According to DFT-PBEsol, BaCaHfO6Sn (No. 82) has a conduction-band effective mass of 0.39 m0.

According to DFT-PBEsol, a (110)-oriented CN4Nb3Ta2 surface (No. 139) (4.4 Å slab) has a mean nearest-neighbour distance of 2.160 Å, a geometric slab thickness excluding atomic radii of 2.539 Å and a smallest interatomic separation of 2.143 Å.

At the MACE-MPA-0 (machine-learned potential) level, neutral interstitial hydrogen in Al3AsSb2 (No. 115) (24-site supercell, all Δμ = 0 relative to the elemental phases) shows a defect formation enthalpy ΔH_f of 1.1 eV.

According to DFT-PBEsol, a (11-20)-oriented Bi-I surface (4.5 Å slab) has an electronic density of states near the Fermi level (within about 0.2 eV) of 0.354 states/eV per atom.

At the DFT-PBE level, AlInO3 (No. 74) shows a calculated energy band gap of 1.7 eV.

According to DFT (r2SCAN), substitutional manganese on the scandium site (site 1 of 3) in InN6Sc5 (No. 65) (substituted fraction x = 1/10) has a lattice parameter a of 4.532 Å, a b-axis length of 13.48 Å, a lattice parameter c of 4.530 Å, an average bond length at the dopant site (6 nearest neighbors) of 2.216 Å and a per-atom volume change ΔV/V_0 of -1.347 %.

According to DFT-PBE, Bi3Ga5P2 (No. 44) has a lattice parameter a of 4.263 Å, a b-axis length of 21.64 Å and a lattice parameter c of 6.027 Å.

According to PET-OMat-S (machine-learned potential), a (100)-oriented GeSiTaTi surface (No. 31) (5.2 Å slab) has a surface energy of 1.6 J m⁻².

At the DFT-PBE level, CrSb2Ti (No. 164) (remark: doubtful: it includes the strain energy of another functional's geometry) shows a heat of formation of -0.2 eV atom⁻¹.

At the PBE+D3(BJ) level, Al2GaInO6 (No. 8) shows a conduction-band effective mass of 0.29 m0.

At the HSEsol level, a neutral tellurium vacancy defect in Cs3FTe (No. 221) (35-atom supercell) shows a calculated largest spacing between adjacent energy levels near the Fermi level of 1.872 eV and a calculated gap between the highest occupied and lowest unoccupied levels of 0.938 eV.

According to DFT-PBE, In3GaAl2As2Sb4 (Cm) has a V/N of 31 Å³ per atom.

At the PET-MAD-S 1.6 (machine-learned potential) level, a (0001)-oriented Mo5W2 surface (No. 166) (12.7 Å slab) shows a surface energy of 3.3 J m⁻².

At the DFT-PBE level, a (110)-oriented Si4TiV surface (No. 22) (6.1 Å slab) shows a surface energy of 2.4 J m⁻².

According to DFT-PBEsol, a neutral germanium-on-silicon antisite (site 7 of 9) in ordered Ge0.1Si0.9 (No. 160) (40-atom supercell) has an avg. 1NN radial relaxation around the defect (+ outward, − inward) of 0.031 Å and a displacement d_max of the most displaced host atom of 0.038 Å.

At the BLYP level, the (010) surface of HfZrO4 (Pc) (10.1 Å film) (remark: doubtful: it includes the strain energy of another functional's geometry) shows a surface energy of 1.6 J m⁻².